| Formula | System | Functional | Remark | log10(r_net / s⁻¹) per site at 150 °C, competing reactions neglected | log10(r_net / s⁻¹) per site at 250 °C, competing reactions neglected | log10(r_net / s⁻¹) per site at 350 °C, competing reactions neglected |
|---|---|---|---|---|---|---|
| a-Ta₂O₅ with a surface OH coverage of 4.7 per nm² | reaction Ru(tmm)(CO)3 → Ru(tmm)(CO)2* + CO (Ru(tmm)(CO)3 = tricarbonyl(trimethylenemethane)ruthenium) at a full inhibitor layer of butanethiol (bound by BuSH + OH* → C4H9S* + H2O; 3.1 per nm²), 1.27 nm² cell, gas at 10 Pa | transition-state theory on rev-vdW-DF2//r2SCAN+rVV10 | not checked against measurements; from a constrained structure, not a true saddle; one patch of a glass that a learned potential made; the slab has a lower form; with estimated vibrations | -15.9 | -13.0 | -11.0 |